Simulation summary

Task: estimate the HSE06 (relaxed in HSE06) result for amorphous indium gallium oxide (1:1 In:Ga) with one O replaced by Cl (remark: a learned potential made the glass; not checked against measurements; the sites that gave a value needn't be typical).
Answer: standard deviation over sites of the Fermi level, counted upwards from the conduction band minimum, at which the ion takes two electrons and parts into a neutral O vacancy and a distant ion (charge +1) 0.37 eV